First-principles data

DFT (r2SCAN) gives orthorhombic silver aluminate (-2.4% isotropic strain within the (001) plane) a longest O bond length in the first coordination shell of 1.755 Å and a strain along the (001) plane normal of 2.313 %.

DFT (r2SCAN) predicts that La2SeO5 (Aem2, #39) (under 4 GPa) has a longest O bond length in the first coordination shell of 2.365 Å and a volumetric change of -5.563 %.

hybrid DFT (HSE06) gives Ba2SrPbPt2O6 (Cm, #8) (-1.6% isotropic strain within the (010) plane) a longest O bond length in the first coordination shell of 2.049 Å and a strain along the (010) plane normal of 0.715 %.

DFT (r2SCAN) gives SnSiO4 (Cmmm, #65) (uniaxial strain ε = +1% along [001]) a longest O bond length in the first coordination shell of 2.280 Å and an average lateral strain of -0.295 %.

HSE06+D3 predicts that sulfur dioxide (SO2) (P2_1, #4) (under 6 GPa) has a longest O bond length in the first coordination shell of 1.426 Å and a volumetric change of -29.52 %.

DFT (r2SCAN) predicts that niobium pentoxide (Nb2O5) (C2/m, #12) (uniaxial strain ε = +0.8% along [100]) has a longest O bond length in the first coordination shell of 1.908 Å and an average lateral strain of -0.030 %.

DFT (r2SCAN) predicts that monoclinic barium bismuthate (C2/m, #12) (-2% isotropic strain within the (001) plane) has a longest O bond length in the first coordination shell of 2.289 Å and a strain along the (001) plane normal of 1.920 %.

HSE06+D3 gives nitrogen dioxide (NO2) (P-1, #2) (under 4 GPa) a longest O bond length in the first coordination shell of 1.188 Å.

DFT (r2SCAN) predicts that ScSbO4 (Cmmm, #65) (-2% isotropic strain within the (010) plane) has a longest O bond length in the first coordination shell of 2.169 Å and a strain along the (010) plane normal of 0.767 %.

r2SCAN+D3(BJ) predicts that HgNO2 (P21/c) (at 3 GPa) has a longest O bond length in the first coordination shell of 1.275 Å and a volumetric change of -16.02 %.

hybrid DFT (HSE06) gives Rh2O3(II)-type gallium oxide (uniaxial strain ε = +1% along [001]) a longest O bond length in the first coordination shell of 2.115 Å and an average lateral strain of -0.280 %.

DFT (r2SCAN) gives MgZn3O4 (Cmmm, #65) (uniaxial strain ε = -1.6% along [100]) a longest O bond length in the first coordination shell of 2.175 Å and an average lateral strain of 0.485 %.